Formula & Symmetry & System & Functional & Valence band maximum below the vacuum level [eV] \\
\hline
Al4P3As & R3m & (11-20) slab, thickness t = 3.9 Å & HSE06+D3(BJ) & 6.44 \\
CsRbF2 & R-3m & (11-20) slab, thickness t = 8.4 Å & HSE06@PBE & 6.94 \\
Cd2ZnTe3 & P3m1 & (11-20) slab, thickness t = 9.2 Å & GGA-PBE & 5.30 \\
GaAlInP3 & P3m1 & (11-20) slab, thickness t = 7.9 Å & HSE & 5.91 \\